At the rVV10 level, La2SnI2 [P-3m1] shows a Voigt–Reuss–Hill shear modulus of 11.65 GPa, a polycrystalline Young's modulus (Hill) of 30.17 GPa, an elastic stiffness c11 of 47.88 GPa, an elastic stiffness c12 of 18.38 GPa and an elastic stiffness c13 of 15.72 GPa.
At the rVV10 level, CrAsS4 [C2/m, No. 12] shows a Voigt–Reuss–Hill shear modulus of 18.30 GPa, a polycrystalline Young's modulus (Hill) of 46.69 GPa, a Γ-point frequency of the computational cell's topmost phonon branch of 399.6 cm^-1, a highest spin moment of any atom of 2.627 Bohr magnetons and a VRH Poisson's ratio of 0.276.
According to SevenNet-0 (machine-learned potential), Au5YLa4 [P4/mmm, No. 123] has a Voigt–Reuss–Hill shear modulus of 10.96 GPa, a polycrystalline Young's modulus (Hill) of 31.22 GPa, an elastic stiffness c11 of 81.80 GPa, an elastic stiffness c12 of 59.59 GPa, an elastic stiffness c13 of 61.38 GPa and an elastic stiffness c33 of 87.97 GPa.
According to PET-MAD-S 1.6 (machine-learned potential), HfSnS2 [R-3m] has a Voigt–Reuss–Hill shear modulus of 24.76 GPa, a polycrystalline Young's modulus (Hill) of 64.02 GPa, an elastic stiffness c11 of 110.8 GPa, an elastic stiffness c12 of 31.46 GPa, an elastic stiffness c13 of 10.24 GPa and an elastic stiffness c33 of 138.2 GPa.
According to DFT-PBEsol, Ta2CdO6 [C2/m, No. 12] has a Voigt–Reuss–Hill shear modulus of 49.57 GPa, a polycrystalline Young's modulus (Hill) of 130.2 GPa, a VRH Poisson's ratio of 0.313, a longitudinal wave velocity of the polycrystalline aggregate of 4.802 km/s, a S-wave velocity of the polycrystalline material of 2.506 km/s and a Θ_D (elastic) of 352.1 K.
At the rVV10 level, CrSeBr [Pmmn] shows a Voigt–Reuss–Hill shear modulus of 21.92 GPa, a polycrystalline Young's modulus (Hill) of 53.41 GPa, a highest spin moment of any atom of 2.962 Bohr magnetons, an E_MCA (positive: easy axis, negative: easy plane) of -0.028 meV atom⁻¹, a magneto-crystalline anisotropy energy (MAE) per volume (positive values favour an easy axis) of -0.185 MJ/m³ and a M_orb for the most magnetic atomic species of 0.001 Bohr magnetons.
According to DFT-PBEsol, ZnHgSSe [Pm, No. 6] has a Voigt–Reuss–Hill shear modulus of 20.82 GPa, a polycrystalline Young's modulus (Hill) of 56.08 GPa, a VRH Poisson's ratio of 0.347, a longitudinal wave velocity of the polycrystalline aggregate of 3.663 km/s, a S-wave velocity of the polycrystalline material of 1.774 km/s and a Θ_D (elastic) of 206.8 K.
According to PET-OMat-S (machine-learned potential), RuPd5Pt3 [Imm2] has a Voigt–Reuss–Hill shear modulus of 61.45 GPa, a polycrystalline Young's modulus (Hill) of 166.6 GPa, a Γ-point frequency of the computational cell's topmost phonon branch of 194.7 cm^-1, an energy relative to the composition-weighted average of RuPt8 and RuPd8 in their I4/mmm forms of -20.70 meV atom⁻¹, a VRH Poisson's ratio of 0.356 and a longitudinal wave velocity of the polycrystalline aggregate of 4.306 km/s.
According to SevenNet-0 (machine-learned potential), RhCa2N2 [I4/mmm, No. 139] has a Voigt–Reuss–Hill shear modulus of 29.39 GPa, a polycrystalline Young's modulus (Hill) of 75.66 GPa, an elastic stiffness c11 of 89.09 GPa, an elastic stiffness c12 of 29.74 GPa, an elastic stiffness c13 of 41.20 GPa and an elastic stiffness c33 of 152.4 GPa.
According to PET-OMat-S (machine-learned potential), CuAg3 [R-3m, No. 166] has a Voigt–Reuss–Hill shear modulus of 24.40 GPa, a polycrystalline Young's modulus (Hill) of 67.44 GPa, an elastic stiffness c11 of 139.2 GPa, an elastic stiffness c12 of 79.04 GPa, an elastic stiffness c13 of 68.41 GPa and an elastic stiffness c33 of 146.3 GPa.
According to PET-OMat-S+D3(BJ) (machine-learned potential), Mo2WSe4Te2 [Cm, No. 8] has a Voigt–Reuss–Hill shear modulus of 34.63 GPa, a polycrystalline Young's modulus (Hill) of 85.79 GPa and a VRH Poisson's ratio of 0.239.
According to MACE-MPA-0 (machine-learned potential), WTe3O12 [R-3] has a Voigt–Reuss–Hill shear modulus of 91.99 GPa, a polycrystalline Young's modulus (Hill) of 207.3 GPa, a Γ-point frequency of the computational cell's topmost phonon branch of 865.4 cm^-1, an energy relative to the composition-weighted average of TeO3 and WO3 in their R-3c forms of 7.207 meV atom⁻¹, a VRH Poisson's ratio of 0.127 and a longitudinal wave velocity of the polycrystalline aggregate of 5.818 km/s.
According to PET-OMAD-S (machine-learned potential), Hf2TeSe7 [Pm, No. 6] has a Voigt–Reuss–Hill shear modulus of 33.67 GPa, a polycrystalline Young's modulus (Hill) of 79.55 GPa, a Γ-point frequency of the computational cell's topmost phonon branch of 218.7 cm^-1, an energy relative to the composition-weighted average of HfTe4 and HfSe4 in their P4/mcc forms of 0.054 meV atom⁻¹, a VRH Poisson's ratio of 0.181 and a longitudinal wave velocity of the polycrystalline aggregate of 3.506 km/s.
At the PET-OMat-S (machine-learned potential) level, Li2TlMnBr6 [P-1] shows a Voigt–Reuss–Hill shear modulus of 6.09 GPa, a polycrystalline Young's modulus (Hill) of 15.79 GPa, a VRH Poisson's ratio of 0.297, a longitudinal wave velocity of the polycrystalline aggregate of 2.286 km/s, a S-wave velocity of the polycrystalline material of 1.228 km/s and a Θ_D (elastic) of 130.0 K.
According to PET-OMAD-S (machine-learned potential), Zr8N8TeSe3 [Imm2, No. 44] has a Voigt–Reuss–Hill shear modulus of 74.66 GPa, a polycrystalline Young's modulus (Hill) of 192.2 GPa, a Γ-point frequency of the computational cell's topmost phonon branch of 659.1 cm^-1, an energy relative to the composition-weighted average of Zr2N2Se and Zr2N2Te in their P63/mmc forms of 8.019 meV atom⁻¹, a VRH Poisson's ratio of 0.287 and a longitudinal wave velocity of the polycrystalline aggregate of 6.179 km/s.
According to PET-MAD-S 1.6 (machine-learned potential), La4Mg3Ge [P4/mmm, No. 123] has a Voigt–Reuss–Hill shear modulus of 18.85 GPa, a polycrystalline Young's modulus (Hill) of 49.05 GPa, an elastic stiffness c11 of 61.78 GPa, an elastic stiffness c12 of 39.92 GPa, an elastic stiffness c13 of 29.34 GPa and an elastic stiffness c33 of 53.22 GPa.